m-ZrO2, complex formed by a germanium-for-zirconium substitution and a germanium-for-zirconium substitution, charge +1, spin 1/2, about Ci symmetry, nucleus: Ge with 5 O at 1.82 to 1.96 Å, part of the defect, 1.85 Å from the atom with the most spin, mean of 2 alike by HSE (remark: the isotropic part lacks core polarization) -> principal ⁷³Ge hyperfine value (smallest in size) 11.7 MHz, principal ⁷³Ge hyperfine value (middle in size) 11.9 MHz, principal ⁷³Ge hyperfine value (largest in size) 12.6 MHz
cubic Y2O3 (Ia-3, no. 206), complex formed by a vacant oxygen site and a germanium-for-yttrium substitution, charge 0, spin 1/2, on the Y site with 6 O at a mean 2.28 Å, about C1 symmetry, nucleus: Ge with 2 O at 1.92 Å, part of the defect and with the most spin by HSE (remark: this charge is never the stable one; the isotropic part lacks core polarization) -> principal ⁷³Ge hyperfine value (smallest in size) -197 MHz, principal ⁷³Ge hyperfine value (middle in size) -200 MHz, principal ⁷³Ge hyperfine value (largest in size) -250 MHz